Simulation summary

formula	system	functional	remark	result
Pca2₁ HfO$_{2}$	(001) film, -3% biaxial strain, single domain, axis 1 = long axis, axis 3 ∥ P (fluorite reference)	DFT (LDA)	not checked against measurements	stiffness tensor element c$_{11}$ 521 GPa; stiffness tensor element c$_{22}$ 426 GPa; stiffness tensor element c$_{33}$ 459 GPa; stiffness tensor element c$_{23}$ 175 GPa; stiffness tensor element c$_{13}$ 173 GPa; stiffness tensor element c$_{12}$ 244 GPa
Pca2₁ Hf$_{0.25}$Zr$_{0.75}$O$_{2}$ with an uncompensated oxygen-vacancy concentration of 1.56% of the O sublattice	stress-free, one Zr$_{24}$Hf$_{8}$O$_{63}$ SQS, monodomain, 1 = long axis, 3 = polarization direction with fluorite as the nonpolar reference	r2SCAN+rVV10	not checked against measurements	stiffness tensor element c$_{11}$ 383 GPa; stiffness tensor element c$_{22}$ 387 GPa; stiffness tensor element c$_{33}$ 364 GPa; stiffness tensor element c$_{23}$ 124 GPa; stiffness tensor element c$_{13}$ 112 GPa; stiffness tensor element c$_{12}$ 151 GPa
La-doped wurtzite AlN with La on 33.3% of cation sites	film orientation (0001), +1% biaxial strain, single quasi-random Al$_{32}$La$_{16}$N$_{48}$ supercell, mono-domain	r2SCAN+rVV10	not checked against measurements	stiffness tensor element c$_{11}$ 191 GPa; stiffness tensor element c$_{12}$ 107 GPa; stiffness tensor element c$_{13}$ 100 GPa; stiffness tensor element c$_{33}$ 233 GPa; stiffness tensor element c$_{44}$ 46 GPa
Zn and Si co-doped wurtzite AlN (16.7% and 16.7% of cation sites, respectively)	fully relaxed, single Al$_{32}$Zn$_{8}$Si$_{8}$N$_{48}$ SQS, single domain	DFT-HSE06	not checked against measurements	stiffness tensor element c$_{11}$ 385 GPa; stiffness tensor element c$_{12}$ 136 GPa; stiffness tensor element c$_{13}$ 107 GPa; stiffness tensor element c$_{33}$ 383 GPa; stiffness tensor element c$_{44}$ 111 GPa
polar Pca2₁ phase of ZrO$_{2}$ with 9.38 cat.% Ti	stress-free, one Zr$_{29}$Ti$_{3}$O$_{64}$ SQS, monodomain, 1 = long axis, 3 = polarization direction with fluorite as the nonpolar reference	r2SCAN+rVV10	not checked against measurements	stiffness tensor element c$_{11}$ 271 GPa; stiffness tensor element c$_{22}$ 360 GPa; stiffness tensor element c$_{33}$ 354 GPa; stiffness tensor element c$_{23}$ 104 GPa; stiffness tensor element c$_{13}$ 59 GPa; stiffness tensor element c$_{12}$ 91 GPa
Gd-doped wurtzite AlN with Gd on 33.3% of cation sites	film orientation (0001), -1% biaxial strain, single quasi-random Al$_{32}$Gd$_{16}$N$_{48}$ supercell, mono-domain	DFT-r2SCAN	not checked against measurements	stiffness tensor element c$_{11}$ 249 GPa; stiffness tensor element c$_{12}$ 129 GPa; stiffness tensor element c$_{13}$ 121 GPa; stiffness tensor element c$_{33}$ 250 GPa; stiffness tensor element c$_{44}$ 62 GPa
polar orthorhombic Hf$_{0.5}$Zr$_{0.5}$O$_{2}$ whose cation sites are 12.5% Y and 6.25% Ce, with 3.12% of the O sites vacant to compensate	stress-free, one Hf$_{13}$Zr$_{13}$Y$_{4}$Ce$_{2}$O$_{62}$ SQS, monodomain, 1 = long axis, 3 = polarization direction with fluorite as the nonpolar reference	DFT-HSE06	not checked against measurements; the polar phase is strongly distorted; a more distorted form of the stress-free polar phase is lower	stiffness tensor element c$_{11}$ 329 GPa; stiffness tensor element c$_{22}$ 405 GPa; stiffness tensor element c$_{33}$ 401 GPa; stiffness tensor element c$_{23}$ 135 GPa; stiffness tensor element c$_{13}$ 105 GPa; stiffness tensor element c$_{12}$ 122 GPa
polar orthorhombic (Pca21) Hf$_{0.75}$Zr$_{0.25}$O$_{2}$ with Sc on 6.25% of the cation sites and compensating vacancies on 1.56% of the O sites	stress-free, one Hf$_{23}$Zr$_{7}$Sc$_{2}$O$_{63}$ SQS, monodomain, 1 = long axis, 3 = polarization direction with fluorite as the nonpolar reference	DFT-r2SCAN	not checked against measurements	stiffness tensor element c$_{11}$ 369 GPa; stiffness tensor element c$_{22}$ 398 GPa; stiffness tensor element c$_{33}$ 400 GPa; stiffness tensor element c$_{23}$ 130 GPa; stiffness tensor element c$_{13}$ 110 GPa; stiffness tensor element c$_{12}$ 143 GPa
Ga-doped wurtzite Al$_{0.75}$Sc$_{0.25}$N with Ga on 16.7% of cation sites	fully relaxed, single Al$_{28}$Sc$_{12}$Ga$_{8}$N$_{48}$ SQS, single domain	DFT (LDA)	not checked against measurements	stiffness tensor element c$_{11}$ 321 GPa; stiffness tensor element c$_{12}$ 153 GPa; stiffness tensor element c$_{13}$ 133 GPa; stiffness tensor element c$_{33}$ 247 GPa; stiffness tensor element c$_{44}$ 96 GPa
wurtzite GaN with Zn on 8.33% of the cation sites and Si on 8.33% of the cation sites	stress-free, one quasi-random Ga40Zn4Si4N48 cell, single domain	DFT-HSE06	not checked against measurements	stiffness tensor element c$_{11}$ 362 GPa; stiffness tensor element c$_{12}$ 132 GPa; stiffness tensor element c$_{13}$ 98 GPa; stiffness tensor element c$_{33}$ 390 GPa; stiffness tensor element c$_{44}$ 98 GPa
ZrO$_{2}$ (polar orthorhombic, No. 29) doped with La and Ta on 6.25% and 6.25% of the cation sites respectively	single-domain (001) epitaxial film at +2% in-plane biaxial strain, single Zr$_{28}$La$_{2}$Ta$_{2}$O$_{64}$ SQS, 1 ∥ long axis, 3 ∥ polarization defined relative to the fluorite phase	DFT (LDA)	not checked against measurements	stiffness tensor element c$_{11}$ 276 GPa; stiffness tensor element c$_{22}$ 356 GPa; stiffness tensor element c$_{33}$ 322 GPa; stiffness tensor element c$_{23}$ 115 GPa; stiffness tensor element c$_{13}$ 87 GPa; stiffness tensor element c$_{12}$ 97 GPa
Mg and Ti co-doped wurtzite Al$_{0.67}$Sc$_{0.33}$N (4.17% and 4.17% of cation sites, respectively)	fully relaxed, single Al$_{28}$Sc$_{16}$Ti$_{2}$Mg$_{2}$N$_{48}$ SQS, single domain	DFT-r2SCAN	not checked against measurements	stiffness tensor element c$_{11}$ 299 GPa; stiffness tensor element c$_{12}$ 146 GPa; stiffness tensor element c$_{13}$ 131 GPa; stiffness tensor element c$_{33}$ 193 GPa; stiffness tensor element c$_{44}$ 100 GPa
Zn and Ge co-doped wurtzite AlN (16.7% and 16.7% of cation sites, respectively)	fully relaxed, single Al$_{32}$Zn$_{8}$Ge$_{8}$N$_{48}$ SQS, single domain	DFT-PBEsol	not checked against measurements	stiffness tensor element c$_{11}$ 346 GPa; stiffness tensor element c$_{12}$ 128 GPa; stiffness tensor element c$_{13}$ 100 GPa; stiffness tensor element c$_{33}$ 355 GPa; stiffness tensor element c$_{44}$ 95 GPa
B-doped wurtzite Al$_{0.67}$Sc$_{0.33}$N with B on 16.7% of cation sites	film orientation (0001), -1% biaxial strain, single quasi-random Al$_{24}$Sc$_{16}$B$_{8}$N$_{48}$ supercell, mono-domain	DFT (LDA)	not checked against measurements	stiffness tensor element c$_{11}$ 286 GPa; stiffness tensor element c$_{12}$ 159 GPa; stiffness tensor element c$_{13}$ 133 GPa; stiffness tensor element c$_{33}$ 210 GPa; stiffness tensor element c$_{44}$ 89 GPa
polar Pca2₁ phase of Hf$_{0.5}$Zr$_{0.5}$O$_{2}$ with 9.38 cat.% Si	stress-free, one Zr$_{15}$Hf$_{14}$Si$_{3}$O$_{64}$ SQS, monodomain, 1 = long axis, 3 = polarization direction with fluorite as the nonpolar reference	DFT-PBEsol	not checked against measurements	stiffness tensor element c$_{11}$ 270 GPa; stiffness tensor element c$_{22}$ 329 GPa; stiffness tensor element c$_{33}$ 323 GPa; stiffness tensor element c$_{23}$ 102 GPa; stiffness tensor element c$_{13}$ 70 GPa; stiffness tensor element c$_{12}$ 103 GPa
wurtzite ZnO with Be on 25% of the cation sites	(0001) film at -3% biaxial strain, one quasi-random Zn36Be12O48 cell, single domain	DFT (LDA)	not checked against measurements	stiffness tensor element c$_{11}$ 268 GPa; stiffness tensor element c$_{12}$ 157 GPa; stiffness tensor element c$_{13}$ 134 GPa; stiffness tensor element c$_{33}$ 318 GPa; stiffness tensor element c$_{44}$ 46 GPa
polar orthorhombic (Pca21) HfO$_{2}$ with Cd on 3.12% of the cation sites and compensating vacancies on 1.56% of the O sites	stress-free, one Hf$_{31}$CdO$_{63}$ SQS, monodomain, 1 = long axis, 3 = polarization direction with fluorite as the nonpolar reference	DFT (LDA)	not checked against measurements	stiffness tensor element c$_{11}$ 413 GPa; stiffness tensor element c$_{22}$ 398 GPa; stiffness tensor element c$_{33}$ 393 GPa; stiffness tensor element c$_{23}$ 137 GPa; stiffness tensor element c$_{13}$ 136 GPa; stiffness tensor element c$_{12}$ 167 GPa
Zn and Hf co-doped wurtzite GaN (12.5% and 12.5% of cation sites, respectively)	fully relaxed, single Ga$_{36}$Zn$_{6}$Hf$_{6}$N$_{48}$ SQS, single domain	DFT (LDA)	not checked against measurements	stiffness tensor element c$_{11}$ 316 GPa; stiffness tensor element c$_{12}$ 142 GPa; stiffness tensor element c$_{13}$ 120 GPa; stiffness tensor element c$_{33}$ 294 GPa; stiffness tensor element c$_{44}$ 80 GPa
polar orthorhombic (Pca21) Hf$_{0.25}$Zr$_{0.75}$O$_{2}$ with Sc on 6.25% of the cation sites and compensating vacancies on 1.56% of the O sites	stress-free, one Zr$_{23}$Hf$_{7}$Sc$_{2}$O$_{63}$ SQS, monodomain, 1 = long axis, 3 = polarization direction with fluorite as the nonpolar reference	DFT (LDA)	not checked against measurements	stiffness tensor element c$_{11}$ 393 GPa; stiffness tensor element c$_{22}$ 390 GPa; stiffness tensor element c$_{33}$ 384 GPa; stiffness tensor element c$_{23}$ 135 GPa; stiffness tensor element c$_{13}$ 130 GPa; stiffness tensor element c$_{12}$ 164 GPa
wurtzite AlN in which Ca replaces 12.5% of the cations and 4.17% of the N sites are left vacant for charge compensation	fully relaxed, single Al$_{42}$Ca$_{6}$N$_{46}$ SQS, single domain	DFT (LDA)	not checked against measurements	stiffness tensor element c$_{11}$ 289 GPa; stiffness tensor element c$_{12}$ 123 GPa; stiffness tensor element c$_{13}$ 107 GPa; stiffness tensor element c$_{33}$ 267 GPa; stiffness tensor element c$_{44}$ 93 GPa
polar orthorhombic (Pca21) HfO2 with Zr on 50% of the cation sites, with the dopants filling adjacent cation planes in turn, normal to the polar phase's c axis	stress-free, Hf16Zr16O64 cell, single domain, axis 1 the long one and 3 along the polarization as counted from fluorite	DFT-PBEsol	not checked against measurements	stiffness tensor element c$_{11}$ 381 GPa; stiffness tensor element c$_{22}$ 388 GPa; stiffness tensor element c$_{33}$ 377 GPa; stiffness tensor element c$_{23}$ 129 GPa; stiffness tensor element c$_{13}$ 116 GPa; stiffness tensor element c$_{12}$ 151 GPa
wurtzite GaN with Ca on 8.33% of the cation sites and Hf on 8.33% of the cation sites	(0001) film at +2% biaxial strain, one quasi-random Ga40Ca4Hf4N48 cell, single domain	DFT-r2SCAN	not checked against measurements	stiffness tensor element c$_{11}$ 271 GPa; stiffness tensor element c$_{12}$ 107 GPa; stiffness tensor element c$_{13}$ 97 GPa; stiffness tensor element c$_{33}$ 264 GPa; stiffness tensor element c$_{44}$ 86 GPa
polar orthorhombic (Pca21) Hf$_{0.5}$Zr$_{0.5}$O$_{2}$ with Al on 6.25% of the cation sites and compensating vacancies on 1.56% of the O sites	single-domain (001) epitaxial film at -3% in-plane biaxial strain, single Hf$_{15}$Zr$_{15}$Al$_{2}$O$_{63}$ SQS, 1 ∥ long axis, 3 ∥ polarization defined relative to the fluorite phase	DFT (LDA)	not checked against measurements	stiffness tensor element c$_{11}$ 459 GPa; stiffness tensor element c$_{22}$ 421 GPa; stiffness tensor element c$_{33}$ 457 GPa; stiffness tensor element c$_{23}$ 173 GPa; stiffness tensor element c$_{13}$ 153 GPa; stiffness tensor element c$_{12}$ 225 GPa
Zn and Ti co-doped wurtzite AlN (16.7% and 16.7% of cation sites, respectively)	film orientation (0001), +3% biaxial strain, single quasi-random Al$_{32}$Zn$_{8}$Ti$_{8}$N$_{48}$ supercell, mono-domain	DFT (LDA)	not checked against measurements	stiffness tensor element c$_{11}$ 302 GPa; stiffness tensor element c$_{12}$ 122 GPa; stiffness tensor element c$_{13}$ 123 GPa; stiffness tensor element c$_{33}$ 187 GPa; stiffness tensor element c$_{44}$ 105 GPa
polar orthorhombic (Pca21) HfO2 with In on 6.25% of the cation sites and compensating vacancies on 1.56% of the O sites	(111) film at +2% biaxial strain, one quasi-random Hf30In2O63 cell, single domain, axis 1 the long one and 3 along the polarization as counted from fluorite	DFT (LDA)	not checked against measurements	stiffness tensor element c$_{11}$ 347 GPa; stiffness tensor element c$_{22}$ 386 GPa; stiffness tensor element c$_{33}$ 386 GPa; stiffness tensor element c$_{23}$ 126 GPa; stiffness tensor element c$_{13}$ 106 GPa; stiffness tensor element c$_{12}$ 133 GPa
polar orthorhombic (Pca21) ZrO$_{2}$ with Lu on 6.25% of the cation sites and compensating vacancies on 1.56% of the O sites	single-domain (001) epitaxial film at +2% in-plane biaxial strain, single Zr$_{30}$Lu$_{2}$O$_{63}$ SQS, 1 ∥ long axis, 3 ∥ polarization defined relative to the fluorite phase	DFT-r2SCAN	not checked against measurements	stiffness tensor element c$_{11}$ 215 GPa; stiffness tensor element c$_{22}$ 345 GPa; stiffness tensor element c$_{33}$ 342 GPa; stiffness tensor element c$_{23}$ 106 GPa; stiffness tensor element c$_{13}$ 63 GPa; stiffness tensor element c$_{12}$ 62 GPa
wurtzite AlN with In on 16.7% of the cation sites and Y on 16.7% of the cation sites	stress-free, one quasi-random Al32In8Y8N48 cell, single domain	DFT (LDA)	not checked against measurements	stiffness tensor element c$_{11}$ 283 GPa; stiffness tensor element c$_{12}$ 135 GPa; stiffness tensor element c$_{13}$ 118 GPa; stiffness tensor element c$_{33}$ 270 GPa; stiffness tensor element c$_{44}$ 78 GPa
In-doped wurtzite Ga$_{0.75}$Sc$_{0.25}$N with In on 8.33% of cation sites	fully relaxed, single Ga$_{32}$Sc$_{12}$In$_{4}$N$_{48}$ SQS, single domain	DFT-PBEsol	not checked against measurements	stiffness tensor element c$_{11}$ 274 GPa; stiffness tensor element c$_{12}$ 132 GPa; stiffness tensor element c$_{13}$ 114 GPa; stiffness tensor element c$_{33}$ 246 GPa; stiffness tensor element c$_{44}$ 72 GPa
polar orthorhombic (Pca21) ZrO$_{2}$ with Sr on 3.12% of the cation sites and compensating vacancies on 1.56% of the O sites	single-domain (111) epitaxial film at -1% in-plane biaxial strain, single Zr$_{31}$SrO$_{63}$ SQS, 1 ∥ long axis, 3 ∥ polarization defined relative to the fluorite phase	r2SCAN+rVV10	not checked against measurements	stiffness tensor element c$_{11}$ 382 GPa; stiffness tensor element c$_{22}$ 365 GPa; stiffness tensor element c$_{33}$ 356 GPa; stiffness tensor element c$_{23}$ 120 GPa; stiffness tensor element c$_{13}$ 118 GPa; stiffness tensor element c$_{12}$ 152 GPa
Gd-doped wurtzite AlN with Gd on 41.7% of cation sites	fully relaxed, single Al$_{28}$Gd$_{20}$N$_{48}$ SQS, single domain	DFT-HSE06	not checked against measurements	stiffness tensor element c$_{11}$ 213 GPa; stiffness tensor element c$_{12}$ 114 GPa; stiffness tensor element c$_{13}$ 115 GPa; stiffness tensor element c$_{33}$ 199 GPa; stiffness tensor element c$_{44}$ 63 GPa
wurtzite AlN with Ca on 4.17% of the cation sites and Ta on 2.08% of the cation sites	stress-free, one quasi-random Al45Ca2TaN48 cell, single domain	DFT (LDA)	not checked against measurements	stiffness tensor element c$_{11}$ 363 GPa; stiffness tensor element c$_{12}$ 142 GPa; stiffness tensor element c$_{13}$ 119 GPa; stiffness tensor element c$_{33}$ 325 GPa; stiffness tensor element c$_{44}$ 106 GPa
wurtzite AlN with Zr on 6.25% of the cation sites and compensating vacancies on 2.08% of the cation sites	(0001) film at -1% biaxial strain, one quasi-random Al44Zr3N48 cell, single domain	r2SCAN+rVV10	not checked against measurements	stiffness tensor element c$_{11}$ 385 GPa; stiffness tensor element c$_{12}$ 157 GPa; stiffness tensor element c$_{13}$ 114 GPa; stiffness tensor element c$_{33}$ 341 GPa; stiffness tensor element c$_{44}$ 109 GPa